Calculated properties

Calculations on N on O's site in MgSO4 (space group Pnma) (site 4c at 0.35 0.25 0.46) with r²SCAN with HSE06 band edges yield a zero phonon line (electron capture at charge 0) of 4.82 eV, a relaxation energy (electron capture at charge 0) of 1.78 eV, a mean phonon energy (electron capture at charge 0) of 90 meV, a lower bound on the Huang Rhys factor (electron capture at charge 0) of 19.6, a classical barrier to nonradiative capture (electron capture at charge 0) of 1.30 eV and an emission peak if radiative (electron capture at charge 0) of 3.04 eV.
With r²SCAN+rVV10 with HSE06 band edges, we obtain for the Te_Zn defect in HgZn2Te3 (space group Cc, #9) (site 4a at 0.0 0.42 0.0) a zero phonon line (hole capture at charge -2) of 0.91 eV, a relaxation energy (hole capture at charge -2) of 0.27 eV, a mean phonon energy (hole capture at charge -2) of 9 meV, a classical barrier to nonradiative capture (hole capture at charge -2) of 0.37 eV, an emission peak if radiative (hole capture at charge -2) of 0.64 eV and an emission width at 300 K (hole capture at charge -2) of 0.28 eV.
Calculations on the Sr_Ga defect in SrGa2O4 (space group P21, #4) (site 2a at 0.27 0.34 0.2) with r²SCAN with HSE06 band edges (remark: further charges may be stable) yield a zero phonon line (electron capture at charge 0) of 2.73 eV, a relaxation energy (electron capture at charge 0) of 1.25 eV, a mean phonon energy (electron capture at charge 0) of 48 meV, a lower bound on the Huang Rhys factor (electron capture at charge 0) of 25.8, a classical barrier to nonradiative capture (electron capture at charge 0) of 0.44 eV and an emission peak if radiative (electron capture at charge 0) of 1.48 eV.
Calculations on the Tb_Mg defect in MgCrO4 (space group Cmcm, #63) with r²SCAN with HSE06 band edges (remark: further charges may be stable) yield a zero phonon line (hole capture at charge 0) of 2.50 eV, a relaxation energy (hole capture at charge 0) of 1.00 eV, a mean phonon energy (hole capture at charge 0) of 70 meV, a classical barrier to nonradiative capture (hole capture at charge 0) of 0.56 eV, an emission peak if radiative (hole capture at charge 0) of 1.50 eV and an emission width at 300 K (hole capture at charge 0) of 0.67 eV.
With r²SCAN with HSE06 band edges, we obtain for the Li_Mg defect in CuMg2GaS4 (space group I-42m, #121) (remark: further charges may be stable) a zero phonon line (electron capture at charge 0) of 2.23 eV, a relaxation energy (electron capture at charge 0) of 0.22 eV, a mean phonon energy (electron capture at charge 0) of 36 meV, a lower bound on the Huang Rhys factor (electron capture at charge 0) of 6.0, a classical barrier to nonradiative capture (electron capture at charge 0) of 4.65 eV and an emission peak if radiative (electron capture at charge 0) of 2.01 eV.
With r²SCAN with HSE06 band edges, we obtain for Zr on La's site in La3CuSiS7 (space group P63) (remark: further charges may be stable) a zero phonon line (hole capture at charge 0) of 1.99 eV, a relaxation energy (hole capture at charge 0) of 0.34 eV, a mean phonon energy (hole capture at charge 0) of 28 meV, a lower bound on the Huang Rhys factor (hole capture at charge 0) of 11.8, a classical barrier to nonradiative capture (hole capture at charge 0) of 2.03 eV and an emission peak if radiative (hole capture at charge 0) of 1.65 eV.
Calculations on the Mn_Cu defect in chalcopyrite CuAlS2 with r²SCAN with HSE06 band edges yield a zero phonon line (hole capture at charge 0) of 2.52 eV, a relaxation energy (hole capture at charge 0) of 0.17 eV, an emission peak if radiative (hole capture at charge 0) of 2.35 eV and an emission width at 300 K (hole capture at charge 0) of 0.22 eV.
Calculations on the Si_Ga defect in Ga2Si2O7 (space group P21/c, #14) with r²SCAN with HSE06 band edges (remark: further charges may be stable) yield a zero phonon line (hole capture at charge 0) of 4.64 eV, a relaxation energy (hole capture at charge 0) of 1.99 eV, a mean phonon energy (hole capture at charge 0) of 55 meV, a classical barrier to nonradiative capture (hole capture at charge 0) of 0.88 eV, an emission peak if radiative (hole capture at charge 0) of 2.65 eV and an emission width at 300 K (hole capture at charge 0) of 0.88 eV.
With r²SCAN with HSE06 band edges, we obtain for Ni on Cu's site in CuAlCl4 (space group P-42c) a zero phonon line (electron capture at charge +1) of 3.21 eV, a relaxation energy (electron capture at charge +1) of 0.31 eV, a mean phonon energy (electron capture at charge +1) of 46 meV, a lower bound on the Huang Rhys factor (electron capture at charge +1) of 6.6, a classical barrier to nonradiative capture (electron capture at charge +1) of 6.93 eV and an emission peak if radiative (electron capture at charge +1) of 2.91 eV.
Calculations on the F_O defect in calcite-type ScBO3 with r²SCAN with HSE06 band edges yield a zero phonon line (hole capture at charge 0) of 5.32 eV, a relaxation energy (hole capture at charge 0) of 1.07 eV, a mean phonon energy (hole capture at charge 0) of 85 meV, a lower bound on the Huang Rhys factor (hole capture at charge 0) of 12.6, a classical barrier to nonradiative capture (hole capture at charge 0) of 4.20 eV and an emission peak if radiative (hole capture at charge 0) of 4.25 eV.
With r²SCAN with HSE06 band edges, we obtain for the Na_Hf defect in baddeleyite-type HfO2 a zero phonon line (electron capture at charge -2) of 4.05 eV, a relaxation energy (electron capture at charge -2) of 1.39 eV, a mean phonon energy (electron capture at charge -2) of 58 meV, a lower bound on the Huang Rhys factor (electron capture at charge -2) of 24.1, a classical barrier to nonradiative capture (electron capture at charge -2) of 1.27 eV and an emission peak if radiative (electron capture at charge -2) of 2.66 eV.
Calculations on the v_S defect in YPS4 (space group I41/acd, #142) (site 32g at 0.09 0.11 0.0) with r²SCAN with HSE06 band edges (remark: further charges may be stable) yield a zero phonon line (electron capture at charge +1) of 2.13 eV, a relaxation energy (electron capture at charge +1) of 0.97 eV, a mean phonon energy (electron capture at charge +1) of 39 meV, a lower bound on the Huang Rhys factor (electron capture at charge +1) of 24.6, a classical barrier to nonradiative capture (electron capture at charge +1) of 0.35 eV and an emission peak if radiative (electron capture at charge +1) of 1.16 eV.
Calculations on Al on Si's site in Na5Pr4Si4O16F (space group I-4) with r²SCAN with HSE06 band edges yield a zero phonon line (electron capture at charge 0) of 4.92 eV, a relaxation energy (electron capture at charge 0) of 1.13 eV, a mean phonon energy (electron capture at charge 0) of 57 meV, a lower bound on the Huang Rhys factor (electron capture at charge 0) of 19.7, a classical barrier to nonradiative capture (electron capture at charge 0) of 3.19 eV and an emission peak if radiative (electron capture at charge 0) of 3.79 eV.
With r²SCAN+rVV10 with HSE06 band edges, we obtain for the Se_As defect in InAsS3 (space group Pnma, #62) a zero phonon line (electron capture at charge +1) of 0.92 eV, a relaxation energy (electron capture at charge +1) of 0.92 eV, a mean phonon energy (electron capture at charge +1) of 14 meV, a lower bound on the Huang Rhys factor (electron capture at charge +1) of 63.5 and a classical barrier to nonradiative capture (electron capture at charge +1) of 0.00 eV.
With r²SCAN with HSE06 band edges, we obtain for the v_O defect in Y(SeO3)F (space group P21/m, #11) (site 2e at 0.08 0.25 0.48) (remark: further charges may be stable) a zero phonon line (electron capture at charge +1) of 3.43 eV, a relaxation energy (electron capture at charge +1) of 1.13 eV, a mean phonon energy (electron capture at charge +1) of 68 meV, a lower bound on the Huang Rhys factor (electron capture at charge +1) of 16.6, a classical barrier to nonradiative capture (electron capture at charge +1) of 1.17 eV and an emission peak if radiative (electron capture at charge +1) of 2.30 eV.
With r²SCAN with HSE06 band edges, we obtain for the Ta_Lu defect in M'-LuTaO4 a zero phonon line (hole capture at charge +1) of 4.08 eV, a relaxation energy (hole capture at charge +1) of 0.83 eV, a mean phonon energy (hole capture at charge +1) of 76 meV, a lower bound on the Huang Rhys factor (hole capture at charge +1) of 10.9, a classical barrier to nonradiative capture (hole capture at charge +1) of 3.21 eV and an emission peak if radiative (hole capture at charge +1) of 3.25 eV.
Calculations on the Ba_Cs defect in CsNaTiO3 (space group Cmcm, #63) with r²SCAN with HSE06 band edges (remark: further charges may be stable) yield a zero phonon line (hole capture at charge 0) of 4.17 eV, a relaxation energy (hole capture at charge 0) of 0.95 eV, a mean phonon energy (hole capture at charge 0) of 71 meV, a lower bound on the Huang Rhys factor (hole capture at charge 0) of 13.3, a classical barrier to nonradiative capture (hole capture at charge 0) of 2.74 eV and an emission peak if radiative (hole capture at charge 0) of 3.22 eV.
Calculations on the N_S defect in 2H-SnS2 with r²SCAN+rVV10 with HSE06 band edges (remark: further charges may be stable) yield a zero phonon line (hole capture at charge -1) of 1.27 eV, a relaxation energy (hole capture at charge -1) of 0.56 eV, a mean phonon energy (hole capture at charge -1) of 28 meV, a lower bound on the Huang Rhys factor (hole capture at charge -1) of 20.2, a classical barrier to nonradiative capture (hole capture at charge -1) of 0.23 eV and an emission peak if radiative (hole capture at charge -1) of 0.71 eV.
With r²SCAN with HSE06 band edges, we obtain for the v_F defect in SrZr6O2F22 (space group P63mc, #186) (site 2a at 0 0 0.31) (remark: The perfect crystal gains by a distortion that a defect or a carrier set off in another calculation, so it is probably unstable at 0 K, and these numbers are for the undistorted form; Its formation energy is below zero at every Fermi level, so either the crystal takes up this defect in bulk, or a competing phase that would limit it isn't listed) a zero phonon line (hole capture at charge 0) of 5.53 eV, a relaxation energy (hole capture at charge 0) of 1.34 eV, a mean phonon energy (hole capture at charge 0) of 70 meV, a lower bound on the Huang Rhys factor (hole capture at charge 0) of 19.2, a classical barrier to nonradiative capture (hole capture at charge 0) of 3.26 eV and an emission peak if radiative (hole capture at charge 0) of 4.19 eV.
Calculations on the P_Al defect in chalcopyrite Ga0.5Al0.5P with r²SCAN with HSE06 band edges yield a zero phonon line (electron capture at charge +2) of 1.18 eV, a relaxation energy (electron capture at charge +2) of 0.25 eV, a mean phonon energy (electron capture at charge +2) of 34 meV, a lower bound on the Huang Rhys factor (electron capture at charge +2) of 7.3, a classical barrier to nonradiative capture (electron capture at charge +2) of 0.90 eV and an emission peak if radiative (electron capture at charge +2) of 0.94 eV.
Calculations on the v_Sn defect in Sr2SnS4 (space group Ama2, #40) with r²SCAN+rVV10 with HSE06 band edges (remark: further charges may be stable) yield a zero phonon line (electron capture at charge +2) of 2.02 eV, a relaxation energy (electron capture at charge +2) of 1.35 eV, an emission peak if radiative (electron capture at charge +2) of 0.68 eV and an emission width at 300 K (electron capture at charge +2) of 0.64 eV.
With r²SCAN with HSE06 band edges, we obtain for the N_O defect in orthorhombic Al2Mo3O12 (site 8d at 0.02 0.18 0.42) a zero phonon line (electron capture at charge 0) of 2.82 eV, a relaxation energy (electron capture at charge 0) of 0.95 eV, a mean phonon energy (electron capture at charge 0) of 89 meV, a lower bound on the Huang Rhys factor (electron capture at charge 0) of 10.6, a classical barrier to nonradiative capture (electron capture at charge 0) of 0.93 eV and an emission peak if radiative (electron capture at charge 0) of 1.87 eV.
With r²SCAN with HSE06 band edges, we obtain for As vacancy in BeZnSn2As4 (space group I-4) a zero phonon line (electron capture at charge 0) of 0.61 eV, a relaxation energy (electron capture at charge 0) of 0.16 eV, a mean phonon energy (electron capture at charge 0) of 20 meV, a lower bound on the Huang Rhys factor (electron capture at charge 0) of 7.9, a classical barrier to nonradiative capture (electron capture at charge 0) of 0.31 eV and an emission peak if radiative (electron capture at charge 0) of 0.45 eV.
With r²SCAN with HSE06 band edges, we obtain for the v_Se defect in OsSbSe (space group P21/c, #14) (remark: further charges may be stable) a zero phonon line (hole capture at charge -2) of 0.97 eV, a relaxation energy (hole capture at charge -2) of 0.12 eV, a mean phonon energy (hole capture at charge -2) of 20 meV, a lower bound on the Huang Rhys factor (hole capture at charge -2) of 5.9, a classical barrier to nonradiative capture (hole capture at charge -2) of 1.58 eV and an emission peak if radiative (hole capture at charge -2) of 0.85 eV.